Simulation summary

Calculations on V_O–N complex near the a-Al2O3/a-InGaZnO4 interface (z = 0.6 Å into amorphous Al2O3, with z = 0 at interface 1) with DFT-HSE06 (remark: one site in one model; a lower structure may be missing; not checked against measurements) yield an energy released on binding a free N atom, with the Fermi level at the conduction-band minimum of amorphous InGaZnO4 of 3.72 eV.
With DFT-HSE06, we obtain for an O vacancy with added N near the interface of amorphous SiO2 on amorphous InGaZnO4 (model 2) (0.5 Å into the amorphous InGaZnO4 from interface 2) (remark: one site in one model; not checked against measurements) a binding energy of N relative to a free N atom (positive if bound), charge state +1 before and after binding of 4.57 eV and a binding energy of N relative to a free N atom (positive if bound), charge state 0 before and after binding of 4.76 eV.